Simulation summary

r2SCAN meta-GGA run on underdense amorphous InGaZnO₄ of density 5.24 g/cm³, Zn atom (bonded to 4 O; 3.21 Å from the defect) at interstitial H (charge -1; as H on metal; nearest metals Ga at 1.6 Å, Zn at 1.8 Å, Ga at 3.0 Å, Zn at 3.2 Å and Ga at 3.3 Å) (remark: not checked against measurements; a learned potential made the glass; usually not the lowest form at this charge; without the cell's charged background, about 0.2 eV higher per unit of positive charge; with the core hole its sign may differ) finished: initial-state Zn 1s binding-energy shift (relative to its element's mean in the defect-free film) = -0.03 eV, initial-state Zn 1s binding-energy shift (relative to the same atom without the defect) = 0.10 eV